DFT results

When the protonolysis reaction Rh(CH3O)2F4(g) + CH3OH(g) → Rh(CH3O)3F3(g) + HF(g) is calculated with ωB97X-D3(BJ), the R_Rh–F (reacting bond in reactant 1) is 1.87 Å, the Mayer bond order of the first reactant's reacting rhodium–fluorine bond is 0.77, the Hirshfeld charge q_Rh in reactant 1 is 0.76 e, the d(H–O) of the reacting bond in the second reactant is 0.96 Å and the MBO(H–O) for the reacting bond in the second reactant is 0.98.